Task: estimate the optB88-vdW//rev-vdW-DF2 result for the reaction PH* → H* + P* on Ru(0001) (remark: not checked against measurements).
Answer: reaction energy (each species adsorbed separately) -0.57 eV

Task: estimate the ωB97M-V//ωB97X-D3(BJ) result for the fragmentation pathway [GeO$_{2}$]⁺ → GeO + [O]⁺ (gas phase) (remark: not checked against measurements).
Answer: dissociation energy at 0 K 4.69 eV

Task: estimate the r²SCAN result for oxygen interstitial close to the amorphous HfO$_{2}$/amorphous InGaZn$_{4}$O$_{7}$ interface (0.5 Å into the amorphous InGaZn4O7 from interface 1, bonded to 1 Ga + 1 Hf + 1 O at charge 0, bonded to 1 Ga + 1 Hf + 2 Zn at charge -2) (remark: one site in one model; a metastable level in HSE06; the glass itself may hold the carrier; the same calculation in HSE06 missed its lab check).
Answer: transition level above valence band of amorphous InGaZn4O7 (0/-1) 1.01 eV and transition level above valence band of amorphous InGaZn4O7 (-1/-2) 0.96 eV

Q: What does rev-vdW-DF2//r2SCAN+rVV10 give for WCl5 adsorbed on a full inhibitor layer of (dimethylamino)trimethylsilane (bound by SiMe3(NMe2) + H* → SiC3H9* + C2H7N; 2.8 per nm²) on amorphous SiO$_{2}$ surface bearing 4.1 OH groups per nm² (A = 1.45 nm² per cell) (remark: not checked against measurements; one patch of a glass that a learned potential made; the slab has a lower form)?
A: The molecular adsorption energy (negative if bound) is -0.45 eV.